Calculated properties

- Li2TiF6 (space group P42/mnm), (001) surface, 9.1 Å film: SevenNet-l3i5 (machine-learned potential) E<sub>surf</sub> 0.24 J m-2
- Zn2SSe (space group R3m), (11-20) surface, 7.8 Å film: PBE+D3(BJ) (remark: doubtful: it includes the strain energy of another functional's geometry) E<sub>surf</sub> 0.58 J m-2
- CuAu-type NaBi(110), thickness t = 9.6 Å: r2SCAN+rVV10 (remark: doubtful: it includes the strain energy of another functional's geometry) E<sub>surf</sub> 0.38 J m-2
- cementite (Fe<sub>3</sub>C), (100) slab, thickness t = 5.0 Å: PBE E<sub>surf</sub> 2.83 J m-2
- Ga<sub>3</sub>Al<sub>2</sub>P<sub>4</sub>As(010) (space group Cm), thickness t = 7.8 Å: PBEsol E<sub>surf</sub> 0.87 J m-2
- BaLa<sub>2</sub>ZrO<sub>6</sub> (barium lanthanum zirconium oxide) (space group P2<sub>1</sub>/c), (001) slab, thickness t = 6.0 Å: PBEsol E<sub>surf</sub> 0.83 J m-2
- beta-Sn(110) (space group I4<sub>1</sub>/amd), thickness t = 4.1 Å: MACE-MPA-0 (machine-learned potential) E<sub>surf</sub> 0.42 J m-2 [expt.: Sn (I41/amd): mean surface energy = 0.673 J/m² (at melting point, in vacuum, zero creep)]
- Hf2ZrMoC4 (space group C2/m), (010) surface, 8.1 Å film: PBE E<sub>surf</sub> 2.93 J m-2
- InGaPAs (space group R3m), (11-20) surface, 8.3 Å film: SevenNet-l3i5+D3(BJ) (machine-learned potential) E<sub>surf</sub> 0.80 J m-2
- L12 Pt3Fe (space group Pm-3m), (111) surface, 8.9 Å film: PET-OMat-S (machine-learned potential) (remark: not the ground state) E<sub>surf</sub> 1.59 J m-2
- Hf<sub>4</sub>CN<sub>3</sub>(11-20) (space group R-3m), thickness t = 4.8 Å: PBEsol E<sub>surf</sub> 3.41 J m-2
- TaNbC<sub>2</sub> (tantalum niobium carbide) (space group C2/m), (010) slab, thickness t = 4.7 Å: PBEsol E<sub>surf</sub> 3.64 J m-2
- NiCuAl<sub>2</sub> intermetallic (space group P4/mmm), (110) slab, thickness t = 10.4 Å: PBE E<sub>surf</sub> 1.26 J m-2
- Nb<sub>2</sub>AsP(100) (space group Imm2), thickness t = 10.2 Å: revPBE (remark: doubtful: it includes the strain energy of another functional's geometry) E<sub>surf</sub> 2.17 J m-2
- ZrSb (space group P213), (001) surface, 11.2 Å film: r2SCAN (remark: doubtful: it includes the strain energy of another functional's geometry) E<sub>surf</sub> 1.09 J m-2
- BaCu<sub>2</sub>As<sub>2</sub> (barium copper arsenide) (space group I4/mmm), (100) slab, thickness t = 10.5 Å: r2SCAN+D3(BJ) E<sub>surf</sub> 1.07 J m-2
- CdSb<sub>4</sub> (cadmium antimonide) (space group P2<sub>1</sub>/c), (010) slab, thickness t = 12.1 Å: PBE E<sub>surf</sub> 0.31 J m-2
- MnBi (space group P63/mmc), (11-20) surface, 6.3 Å film: MS2 (remark: doubtful: it includes the strain energy of another functional's geometry) E<sub>surf</sub> 0.96 J m-2
- ζ-Fe2N-type W<sub>2</sub>C(001), thickness t = 7.8 Å: PET-OMat-S (machine-learned potential) E<sub>surf</sub> 2.98 J m-2
- C11b NbSi<sub>2</sub>(001), thickness t = 12.3 Å: PBEsol E<sub>surf</sub> 1.97 J m-2
- CoPd intermetallic (space group P-6m2), (11-20) slab, thickness t = 5.3 Å: PBEsol E<sub>surf</sub> 2.11 J m-2
- K2PtCl6-type Rb<sub>2</sub>TiCl<sub>6</sub>(111), thickness t = 17.1 Å: PBEsol E<sub>surf</sub> 0.07 J m-2
- LiYNCl(11-20) (space group R3m), thickness t = 7.0 Å: MACE-MPA-0 (machine-learned potential) E<sub>surf</sub> 0.98 J m-2
- Li<sub>9</sub>Bi<sub>2</sub>Sb (lithium bismuth antimonide) (space group Immm), (001) slab, thickness t = 7.0 Å: r2SCAN+D3(BJ) E<sub>surf</sub> 0.76 J m-2